DD-r²SCANH run on orthorhombic phosphorus trichloride in Pnma, No. 62 finished: DD-r2SCANH minimum direct gap minus fundamental gap = 0.00 eV
DD-r²SCANH with spin-orbit coupling run on rhombohedral calcium orthotellurate in R3̄, No. 148 finished: DD-r2SCANH minimum direct gap minus fundamental gap = 0.31 eV
DD-r²SCANH with spin-orbit coupling run on CsCdCl3 in P4/mmm finished: DD-r2SCANH minimum direct gap minus fundamental gap = 0.27 eV
DD-r²SCANH with spin-orbit coupling run on Na2GeO3 in Cmc21 finished: DD-r2SCANH minimum direct gap minus fundamental gap = 0.21 eV
DD-r²SCANH with spin-orbit coupling run on orthorhombic strontium lutetium oxide in Cmcm, No. 63 finished: DD-r2SCANH minimum direct gap minus fundamental gap = 0.12 eV
DD-r²SCANH with spin-orbit coupling run on monoclinic Li₄Pt₅O₁₂ in C2/c, No. 15 finished: DD-r2SCANH minimum direct gap minus fundamental gap = 0.00 eV
DD-r²SCANH with spin-orbit coupling run on orthorhombic K₂PdBr₂F₂ in Cmmm, No. 65 finished: DD-r2SCANH minimum direct gap minus fundamental gap = 0.00 eV
DD-r²SCANH with spin-orbit coupling run on monoclinic CsGaHP₃O₁₀ in C2, No. 5 finished: DD-r2SCANH minimum direct gap minus fundamental gap = 0.07 eV
DD-r²SCANH with spin-orbit coupling run on monoclinic AgBS₃ in Cc, No. 9 finished: DD-r2SCANH minimum direct gap minus fundamental gap = 0.20 eV
DD-r²SCANH with spin-orbit coupling run on rhombohedral Hg₂SnF₆ in R3̄, No. 148 finished: DD-r2SCANH minimum direct gap minus fundamental gap = 0.30 eV
DD-r²SCANH with spin-orbit coupling run on SrPa2O6 in P-3m1 finished: DD-r2SCANH minimum direct gap minus fundamental gap = 0.05 eV
DD-r²SCANH with spin-orbit coupling run on ZnHfN2 in P3m1 finished: DD-r2SCANH minimum direct gap minus fundamental gap = 0.42 eV
DD-r²SCANH with spin-orbit coupling run on tetragonal lutetium oxyiodide in P4/nmm, No. 129 finished: DD-r2SCANH minimum direct gap minus fundamental gap = 0.28 eV
DD-r²SCANH run on monoclinic SiB₆O₁₁ in C2, No. 5 finished: DD-r2SCANH minimum direct gap minus fundamental gap = 0.00 eV
DD-r²SCANH with spin-orbit coupling run on TlCuThSe3 in Cmcm finished: DD-r2SCANH minimum direct gap minus fundamental gap = 0.12 eV
DD-r²SCANH with spin-orbit coupling run on monoclinic zinc oxalate in P2₁/c, No. 14 finished: DD-r2SCANH minimum direct gap minus fundamental gap = 0.00 eV